Computed values

aqueous cleavage of the Si-O bond of Si(CH3)-O at a corner of the cage Si4O6, whose other corners bear H (a cluster model of a low-k organosilicate) by HF, associative attack at 1 molar etchant, with 3 more water molecules included explicitly
functional: LC-ωPBE-D3(BJ)/SMD//B3LYP-D4
remark: this method missed its lab check; the change with temperature is unreliable
lg(k/s⁻¹) per bond from Eyring theory at 80 °C and c(etchant) = 1 mol/L: 2.3

H3PO4-facilitated water attack on cluster-modeled SiCN (Si(CH2SiH3)(OH)2-NHSiH3) with Si-N bond rupture in an aqueous medium, associative attack at 1 molar etchant, with 3 more water molecules included explicitly
functional: r2SCAN-D4/SMD//B3LYP-D4
remark: this method missed its lab check; the change with temperature is unreliable; ωB97M-V's Si-N barriers are far below those from measured etch rates
lg(k/s⁻¹) per bond from Eyring theory at 80 °C and c(etchant) = 1 mol/L: 5.4
lg(k/s⁻¹) per bond from Eyring theory at 160 °C and c(etchant) = 1 mol/L: 4.8

aqueous cleavage of the Sn-O bond of Sn(OH)3-OGa(OH)2(H2O) (a cluster model of an oxide of In, Ga, Zn or Sn, such as IGZO or ITO) by oxalic acid, pathway with the entering group first bound to the metal, at 1 M etchant with 3 more explicit waters
functional: LC-ωPBE-D3(BJ)/SMD//B3LYP-D4
remark: this method missed its lab check; the change with temperature is unreliable; the metal has fewer neighbors than in many solids, so may react far more easily than its film; the metal may hold too few waters; ωB97M-V's barriers on metals are below measured ones; forms with a further bridge, which can be much lower, were left out
lg(k/s⁻¹) per bond from Eyring theory at 80 °C and c(etchant) = 1 mol/L: 5.5

aqueous cleavage of the Al-O bond of Al(OH)2(H2O)-OAl(OH)2(H2O) (a cluster model of Al2O3) by oxalic acid, pathway with the entering group first bound to the metal, at 1 M etchant with 3 more explicit waters
functional: PBE0-D3(BJ)/SMD//B3LYP-D4
remark: this method missed its lab check; the change with temperature is unreliable; the metal has fewer neighbors than in many solids, so may react far more easily than its film; the metal may hold too few waters; ωB97M-V's barriers on metals are below measured ones; forms with a further bridge, which can be much lower, were left out
lg(k/s⁻¹) per bond from Eyring theory at 80 °C and c(etchant) = 1 mol/L: 1.8

aqueous oxidation of the Si-H bond of Si(SiH3)(CH3)(OH)-H (a cluster model of silicon with carbon) by H2O2, 3 additional explicit water molecules, 1 M etchant, stepwise oxidation
functional: r2SCAN-D4/SMD//B3LYP-D4
remark: this method missed its lab check; the change with temperature is unreliable
lg(k/s⁻¹) per bond from Eyring theory at 80 °C and c(etchant) = 1 mol/L: -0.9

the aqueous cleavage of the Si-Si bond of Si(OH)3-SiH3 (a cluster model of silicon) by OH⁻, no further explicit waters, etchant at 1 mol/L, associative path
functional: DLPNO-CCSD(T)/CBS//B3LYP-D4 plus ωB97M-V/SMD solvation
remark: this method missed its lab check; the change with temperature is unreliable; with so few waters the separated reactants lie too high, so the etchant seems too reactive
lg(k/s⁻¹) per bond from Eyring theory at 80 °C and c(etchant) = 1 mol/L: 4.2

aqueous cleavage of the Si-O bond of Si(OH)3-OPO(OH)2 (a cluster model of phosphosilicate glass) by F⁻, associative attack at 1 molar etchant, with 3 more water molecules included explicitly
functional: PBE0-D3(BJ)/SMD//B3LYP-D4
remark: this method missed its lab check; the change with temperature is unreliable
lg(k/s⁻¹) per bond from Eyring theory at 80 °C and c(etchant) = 1 mol/L: 7.6

the aqueous cleavage of the Ge-H bond of Ge(GeH3)3-H (a cluster model of germanium) by OH⁻, 3 further explicit waters, etchant at 1 mol/L, direct path with no adduct
functional: PBE0-D3(BJ)/SMD//B3LYP-D4
remark: this method missed its lab check; the change with temperature is unreliable; rough, as its top isn't a saddle; ωB97M-V's barriers for Ge and SiGe are far above those from measured etch rates
lg(k/s⁻¹) per bond from Eyring theory at 80 °C and c(etchant) = 1 mol/L: -7.9